Simulation summary

Calculations on the (1 1 1) facet of fcc ruthenium (11.0 Å thick film) with PET-OMAD-S (machine-learned potential) yield a surface formation energy of 2.49 J/m².

With DFT (LDA), we obtain for Hf2GeSi3N8 in Cm (remark: doubtful: it includes the strain energy of another functional's geometry) an enthalpy of formation of -1.36 eV/atom.

Calculations on a S-on-As substitution in InAlAsSb in R3m (1 in every 7 substituted) with DFT-PBEsol yield an energy of substitution of 0.21 eV.

With DFT-PBE, we obtain for CdPbO₂ in P2₁/m a calculated energy gap of 0.97 eV.